First-principles data

Within DFT-r2SCAN, Mg3Ga10Sn3P16 (P-43n) is found to have a theoretical density of 3.84 g/cm3, a formation energy ΔE_cp relative to the most competing phases of 22 meV/atom and a cohesive energy of 3.51 eV atom⁻¹.

Within DFT-r2SCAN, Yb2Si5N8 (Pmn2_1) is found to have a net magnetic moment μ of 0.00 μB/atom.

Ti4WN5 (001) (I4/m) (sites: 2) was studied in RPA, on RPBE's structures, where its E_ads^RPA(CO) equals -1.26 eV.

WAlGe (Fdd2) was studied in DFT-r2SCAN, where its elastic shear modulus equals 109 GPa and its elastic modulus (E) equals 275 GPa.